Calculated properties

compound	case	functional	remark	result
H-terminated Si(100)-(2×1), one H per surface dimer atom	reaction H2 → H* + H* (opening one of the surface's Si-Si bonds), 1.18 nm² cell	optB88-vdW//r2SCAN+rVV10	not checked against measurements	reaction energy from the separated reactants to the adsorbed products -0.25 eV
the reaction NH2* → NH* + H* on Ru(10-15)	-	rev-vdW-DF2	not checked against measurements	ΔEr (each adsorbed species calculated separately) -0.06 eV
elementary step CH2CHCH2* + O* → CH2CHCH* + OH* on Ir(111)	-	rev-vdW-DF2	not checked against measurements	ΔEr (each adsorbed species calculated separately) 0.15 eV
hydroxylated monoclinic ZrO2(-111) with 4.5 bridging OH/nm²	reaction O-H* + O-Hf(NEtMe)3* → (O)2Hf(NEtMe)2* + HNEtMe (later ligand exchange; following O-H* + Hf(NEtMe)4 → O-Hf(NEtMe)3* + HNEtMe; the grafted Hf is bonded to two O of the surface), 1.33 nm² cell	rev-vdW-DF2//r2SCAN+rVV10	not checked against measurements; other bonds change too	overall reaction energy, products separated 1.21 eV; E_des (product) 0.50 eV